First-principles data

According to PBEsol on HSE06 geometries, Ca_{Ga}–Fe_{Ga} in wurtzite gallium mononitride in P63mc (charge 0, spin 2, about Cs symmetry, nucleus: Ga with 4 N at 1.94 to 1.98 Å, 3.17 Å from the atom with the most spin) (remark: the isotropic part lacks core polarization) has an isotropic hf interaction constant a of ⁶⁹Ga of 12.4 MHz and a ⁶⁹Ga anisotropic hyperfine parameter b (A∥ = a + 2b) of 1.37 MHz.

At the DD-PBE0 on HSE06 geometries level, Sn_{Ga}–V_{Ga} in beta-gallium sesquioxide (charge -1, spin 1/2, on the Ga site with 4 O at a mean 1.84 Å and the Ga site with 4 O at a mean 1.84 Å, about Cs symmetry, nucleus: Ga with 6 O at 1.93 to 2.11 Å, 1.99 Å from the atom with the most spin, mean of 2 alike) (remark: this charge is never the stable one; the isotropic part lacks core polarization) shows an isotropic hf interaction constant a of ⁶⁹Ga of -83.1 MHz and a ⁶⁹Ga anisotropic hyperfine parameter b (A∥ = a + 2b) of -0.77 MHz.